Computed values

At the DFT-PBEsol level, neutral H in an interstitial position (H_i) in Pt2AgZn (Pmmm, #47) (32-atom supercell at +1% (100) epitaxial strain, {100} in tetragonal indexing) shows a largest shift of a host atom of 0.073 Å.
At the MS2 level, a neutral missing C atom (v_C) (site 1 of 3) in Ti5AlSiC3 (R3m, #160) (supercell of 40 atoms) shows a density of states within about 0.4 eV of the Fermi level of 0.379 states/eV per atom.
According to revPBE+D3, HgCd2SeTe2 (I-4m2, #119) (remark: doubtful: it includes the strain energy of another functional's geometry) has an energy of formation of -0.31 eV/atom.
At the DFT (LDA) level, the (10-10) surface of Cu2Al3 (P-3m1, #164) (3.6 Å slab) shows a work function of 4.55 eV.
According to DFT-PBE, the (010) surface of HfTiO4 (P21/m, #11) (7.7 Å slab) has an electron affinity of 3.51 eV.
According to PBE+D3, CrB-type SrSi (remark: doubtful) has a mean Fermi velocity of 3.611 10⁵ m/s.
At the PBE+D3(BJ) level, a free-standing 2D crystal of BiSbTe3 (P2/m, #10) (1 monolayer) shows an electron affinity of 4.24 eV.
According to DFT-PBEsol, a neutral missing Cr atom (v_Cr) in LiCrTiO4 (Imma, #74) (supercell of 28 atoms) (remark: doubtful: the moment doesn't fit the electron count, so bands are partly filled on this k-mesh) has a net spin moment of the cell of 2.113 μB and a largest spin moment on one atom of 1.774 μB.